Calculated properties

PBEsol on r2SCAN geometries gives W at an interstitial site (W_i) in tetragonal Ti2CN in I4_1/amd, No. 141 (an ordered alloy) (remark: not checked against measurements; it pushes an atom of Ti off its site) a solution energy (against bulk W) of 10.33 eV.
optB86b-vdW on r2SCAN geometries predicts that Au at an interstitial site (Au_i) in tetragonal Mo2N (dimolybdenum nitride) in I4_1/amd, No. 141 (remark: not checked against measurements; the host's order may not be its lowest; the perfect host can distort, which makes this less sure; a lower, rearranged form of the interstitial may be missing) has a solution energy (against bulk Au) of 5.47 eV.
PBEsol on r2SCAN geometries predicts that an In dopant on an Al site (InAl) in cubic NiAl (nickel monoaluminide) in Pm-3m, No. 221 (rich limits set by the pure elements or spontaneous vacancies, ignoring other compounds) (remark: not checked against measurements) has a solution energy (Ni-rich, In from bulk In) of 0.15 eV and a solution energy (Al-rich, In from bulk In) of 1.27 eV.
PBEsol on r2SCAN geometries predicts that Au replacing N in titanium aluminum nitride TiAlN2 in I4_1/amd (alloy with an ordered atomic arrangement) (remark: not checked against measurements) has a solution energy (against bulk Au and N2) of 9.59 eV.
rev-vdW-DF2 on r2SCAN+rVV10 geometries gives one NO molecule in Si32C16O48H32 supercell representing OSG (SiCOH) with one CH2 bridge per three oxygen bridges (at one cell's lowest site, centred 2.94 Å from the nearest atom of the undisturbed glass, closest contact N to H 2.64 Å) (remark: not checked against measurements; the glass is a bond-switching model; the search can miss sites where the gas takes an electron or reacts) a solution energy (from the free gas, negative if bound) of -0.33 eV.
RPBE on r2SCAN geometries predicts that substitutional Al (AlMo) in cubic Mo (molybdenum) in Im-3m, No. 229 (remark: not checked against measurements) has a solution energy (against bulk Al) of -0.56 eV.
DFT (r2SCAN) predicts that an additional Pb atom in porous low-k organosilicate (SiCOH) containing two CH3 groups for every three Si (charge +2, Fermi level at mid-gap, mean over cells' lowest sites) (remark: not checked against measurements; the glass is a bond-switching model) has a solution energy (against bulk Pb) of 3.55 eV and a solution energy (against a free Pb atom) of 0.74 eV.
DFT (r2SCAN) predicts that an extra Bi atom in fluorosilicate glass (SiOF) with 7% F (charge +2, Fermi level at mid-gap, mean over cells' lowest sites) (remark: not checked against measurements; the glass is a bond-switching model) has a solution energy (against bulk Bi) of 4.30 eV and a solution energy (against a free Bi atom) of 2.02 eV.
r2SCAN+rVV10 gives one He atom in amorphous Nb2O5 (at one cell's lowest site, centred 2.65 Å from the nearest atom of the undisturbed glass, closest contact He to O 2.68 Å) (remark: not checked against measurements; a learned potential made the glass) a solution energy (from the free gas, negative if bound) of 0.00 eV and a zero-point correction to the solution energy of 0.03 eV.
PBEsol on r2SCAN geometries predicts that an additional Al atom in porous low-k organosilicate (SiCOH) containing two CH3 groups for every three Si (charge +2, Fermi level at mid-gap, mean over cells' lowest sites) (remark: not checked against measurements; the glass is a bond-switching model) has a solution energy (against bulk Al) of 3.65 eV and a solution energy (against a free Al atom) of -0.16 eV.
r2SCAN on r2SCAN+rVV10 geometries predicts that one CO2 molecule in Si4O5N2 glass (at one cell's lowest site, centred 2.55 Å from the nearest atom of the undisturbed glass, closest contact C to O 2.62 Å) (remark: not checked against measurements; a learned potential made the glass; for the intact gas, which may also react with the glass) has a solution energy (from the free gas, negative if bound) of 0.02 eV.
DD-PBE0 on r2SCAN geometries gives interstitial La in amorphous Al2O3 (charge +3, Fermi level at mid-gap, mean over cells' lowest sites) (remark: not checked against measurements; a learned potential made the glass; the glass settled further in some cells) a solution energy (against a free La atom) of -8.40 eV.
PBEsol on r2SCAN geometries predicts that an extra K atom in amorphous LaAlO3 (charge +1, Fermi level at mid-gap, mean over cells' lowest sites) (remark: not checked against measurements; a learned potential made the glass) has a solution energy (against bulk K) of -0.89 eV and a solution energy (against a free K atom) of -1.81 eV.
r2SCAN on r2SCAN+rVV10 geometries gives one H2 molecule in a-SiOCN containing 11 at.% H (Si40O40N18C10H14 cell) (at one cell's lowest site, centred 2.45 Å from the nearest atom of the undisturbed glass, closest contact H to H 2.42 Å) (remark: not checked against measurements; the glass is a bond-switching model) a solution energy (from the free gas, negative if bound) of -0.05 eV.
PBEsol on r2SCAN geometries gives an additional Sb atom in porous low-k organosilicate (SiCOH) containing two CH3 groups for every three Si (charge +1, Fermi level at mid-gap, mean over cells' lowest sites) (remark: not checked against measurements; the glass is a bond-switching model) a solution energy (against bulk Sb) of 2.82 eV and a solution energy (against a free Sb atom) of -0.28 eV.
PBE0-D3(BJ) on r2SCAN+rVV10 geometries predicts that one Xe atom in threefold-coordinated (sp²) amorphous BN (at one cell's lowest site, centred 3.12 Å from the nearest atom of the undisturbed glass, closest contact Xe to B 3.16 Å) (remark: not checked against measurements; the glass is a bond-switching model) has a solution energy (from the free gas, negative if bound) of -0.16 eV.
DD-PBE0 on r2SCAN geometries gives one Sb interstitial in carbon-doped oxide (SiCOH) with one in four bridges being CH2 (charge +2, Fermi level at mid-gap, mean over cells' lowest sites) (remark: not checked against measurements; the glass is a bond-switching model) a solution energy (against a free Sb atom) of 3.08 eV.
HSE06 on r2SCAN geometries predicts that interstitial Cu in amorphous Ga2O3 (charge +1, Fermi level at mid-gap, mean over cells' lowest sites) (remark: not checked against measurements; a learned potential made the glass; the glass settled further in some cells) has a solution energy (against a free Cu atom) of -3.69 eV.
PBEsol on r2SCAN geometries gives an Ag dopant on a Ta site (AgTa) in hexagonal TaSi2 (tantalum disilicide) in P6_222, No. 180 (rich limits set by the pure elements or spontaneous vacancies, ignoring other compounds) (remark: not checked against measurements) a solution energy (Ta-rich, Ag from bulk Ag) of 3.69 eV and a solution energy (Si-rich, Ag from bulk Ag) of 1.95 eV.
RPBE on rescaled r2SCAN geometries predicts that the bound B–vacancy pair, with the vacancy on the Cu site, in tetragonal CuAl2 (copper dialuminide) in I4/mcm, No. 140 (B next to 2 Cu and 8 Al, including the vacancy's formation, B taken from B2H6 with release of H2, removed Cu referred to the pure element) (remark: not checked against measurements) has a solution energy (without zero-point energy) of 1.70 eV and a solution energy (with zero-point energy from r2SCAN) of 1.32 eV.
RPBE on rescaled r2SCAN geometries predicts that Br at an interstitial site (Br_i) in cubic Ir (iridium) in Fm-3m, No. 225 (most stable site, Br next to 4 Ir, Br taken from Br2 gas) (remark: not checked against measurements; the small cell strains the interstitial, raising its energy) has a solution energy (without zero-point energy) of 10.74 eV and a solution energy (with zero-point energy from r2SCAN) of 10.80 eV.
r2SCAN+rVV10 gives one Kr atom in AlN glass (at one cell's lowest site, centred 0.85 Å from the nearest atom of the undisturbed glass, closest contact Kr to Al 2.40 Å) (remark: not checked against measurements; a learned potential made the glass; bonds of the glass change) a solution energy (from the free gas, negative if bound) of 4.31 eV and a zero-point correction to the solution energy of 0.03 eV.
DFT (r2SCAN) gives W at an interstitial site (W_i) in orthorhombic TiSi2 (titanium disilicide) in Fddd, No. 70 (remark: not checked against measurements; it pushes an atom of Ti off its site) a solution energy (against bulk W) of 3.10 eV.
DFT (r2SCAN) gives the bound vacancy–chlorine pair in hexagonal Ru (ruthenium) in P6_3/mmc, No. 194 (Cl next to 9 Ru, including the vacancy's formation, Cl taken from Cl2 gas) (remark: not checked against measurements) a solution energy (without zero-point energy) of 3.63 eV and a solution energy (with zero-point energy) of 3.66 eV.